Calculations on hexagonal LaPrZn6Si4 in P6/mmm, no. 191 with PW91 (remark: doubtful: the run may have ended in a false, metastable or unconverged electronic or spin state) yield an average DOS within approximately ±0.4 eV of the Fermi level of 0.481 states/eV per atom, a near-EF spin polarization of 9.64 % and a largest local magnetic moment (spin contribution) of 2.605 Bohr magnetons.
Calculations on a neutral P antisite on the Mo site (P_Mo) in hexagonal MoNiP in P-62m, no. 189 (27-atom supercell) with DFT (PBE) yield an average DOS within approximately ±0.4 eV of the Fermi level of 0.571 states/eV per atom.
With AM05, we obtain for cubic Ga4As3N in P-43m, no. 215 (remark: doubtful) an average DOS within approximately ±0.4 eV of the Fermi level of 0.099 states/eV per atom.
With DFT (PBE), we obtain for neutral B in an interstitial position (B_i) in monoclinic Cu3Al4 in C2/m, no. 12 (35-atom supercell) an average DOS within approximately ±0.4 eV of the Fermi level of 0.321 states/eV per atom.
Calculations on Pb substituting for Ti (Pb_Ti) (next to 1 C and 5 N) in monoclinic Hf3Ti3C2N4 in Cm, no. 8 (site fraction 1/9) with r2SCAN meta-GGA yield an average DOS within approximately ±0.4 eV of the Fermi level of 0.265 states/eV per atom.
Calculations on neutral H in an interstitial position (H_i) in fluorite-type CoSi2 (24-atom supercell) with DFT (PBEsol) yield an average DOS within approximately ±0.4 eV of the Fermi level of 0.308 states/eV per atom.
Calculations on hexagonal HfCoB in P-62m, no. 189 with PW91 (remark: doubtful: the average over energy may be far from the value at the Fermi level itself, and can even change the other way) yield an average DOS within approximately ±0.4 eV of the Fermi level of 0.431 states/eV per atom.
Calculations on the neutral Sn vacancy (V_Sn) in cubic Nb3Sn (32-atom supercell) with r2SCAN meta-GGA yield an average DOS within approximately ±0.4 eV of the Fermi level of 1.079 states/eV per atom.
With PBE+rVV10L, we obtain for a neutral S antisite on the Mo site (S_Mo) (site 3 of 3) in orthorhombic Mo3ReS8 in Pmm2, no. 25 (24-atom supercell) an average DOS within approximately ±0.4 eV of the Fermi level of 0.404 states/eV per atom.
Calculations on I substituting for S (I_S) (next to 3 Ta) in hexagonal TaWS4 in P-6m2, no. 187 (site fraction 1/16) with DFT (PBEsol) yield an average DOS within approximately ±0.4 eV of the Fermi level of 0.248 states/eV per atom.
Calculations on an atomically thin sheet of HfSnS2Te2 with DFT (PBE) yield an average DOS within approximately ±0.4 eV of the Fermi level of 0.231 states/eV per atom.
Calculations on rhombohedral InGaAsSb in R3m, no. 160 with r2SCAN meta-GGA yield an average DOS within approximately ±0.4 eV of the Fermi level of 0.082 states/eV per atom.